Simulation summary

When a Si atom (bonded to 4 Si at 2.34 to 2.35 Å; 2.6 Å from the defect's centre; 1.3 Å into the Si from the interface) at interstitial H (charge -1; 3.0 Å into the Si from the interface) in a stack of SiO2/Si(111) is calculated with r²SCAN ΔSCF on HSE06 geometries (remark: atoms' shifts narrowly missed their lab check; one small model of the interface; the frozen core made Si's shifts 12% too large in test molecules), the Si 2p BE shift (zero at the mean line inside defect-free Si) is -0.71 eV.